Simulation summary

V5Ru (space group Cmmm, No. 65), -1.5% (100) biaxial strain; r2SCAN; lowest optical-branch frequency at the BZ center (negative for an imaginary mode) 215.5 1/cm
LiF2H (space group P63/mmc, No. 194); LDA; average electronic part of the relative permittivity 1.952; static refractive index n(0) averaged over directions 1.397; double refraction (ne − no) 0.091; vs observed: LiF2H (R-3m): refractive index = 1.408 (at 589 nm, greatest principal value)
Hf2TiS2Se4 (space group C2/m, No. 12); r²SCAN+D3(BJ); lattice parameter a 18.95 angstrom; cell parameter along the b axis 3.648 angstrom; c 6.050 angstrom; mass per unit volume 6.231 g/cm³; mean nearest-neighbour (NN) spacing 2.554 angstrom; lattice angle β of the conventional cell 90.15 degrees
PbHg2SeTe2 (space group P3m1, No. 156); optB86b-vdW (remark: doubtful: it includes the strain energy of another functional's geometry); heat of formation -0.2 eV per atom
MnNiP4 (space group P2/m, No. 10); HSE06; Debye temperature (elastic) 750.5 K
RbO2Cl (space group Cmcm, No. 63), -0.5% (001) biaxial strain; r²SCAN+D4; total energy per atom referenced to zero strain 0.141 meV per atom; mean in-plane stress σ∥ (positive = tensile) -0.228 GPa
ordered Ti0.5Zr0.5SnBi (space group P4mm, No. 99); HSE06; bulk modulus K 89 GPa
Al2NP (space group Pmc21, No. 26), -1% (010) biaxial strain; r2SCAN; lowest optical-branch frequency at the BZ center (negative for an imaginary mode) 148.9 1/cm; κl,avg (300 K) 65.50 W m⁻¹ K⁻¹; isotopically pure lattice thermal conductivity κ_pure at 300 K, averaged over x, y and z 65.51 W m⁻¹ K⁻¹